gaseous TeF6, name: tellurium hexafluoride by ωB97M-V//ωB97X-D3(BJ) -> F 2p share of the extra electron's orbital in the relaxed anion 57 %, Te 5s share of the extra electron's orbital in the relaxed anion 39 %, root-mean-square radius of the extra electron's orbital in the relaxed anion 1.9 Å
gaseous PbF4, name: lead tetrafluoride by ωB97M-V//ωB97X-D3(BJ) -> F 2p share of the extra electron's orbital in the relaxed anion 50 %, Pb 6s share of the extra electron's orbital in the relaxed anion 47 %, root-mean-square radius of the extra electron's orbital in the relaxed anion 1.9 Å